| formula | system | theory | remark | k_stretch(Zn–O) for the 2 nearest O atoms [eV/Å²] | radial force constant per pair for the 3rd to 4th shortest Zn–O distances [eV/Å²] | k_stretch(Zn–O) for the 5th–6th nearest O [eV/Å²] |
|---|---|---|---|---|---|---|
| bixbyite indium(III) oxide | Zn-for-In substitution (Zn_In), C2-symmetric In site, neutral, 1 unpaired electron | DFT-r2SCAN | sensitive to a small gap between the defect's levels | 3.2 | 0.7 | -0.1 |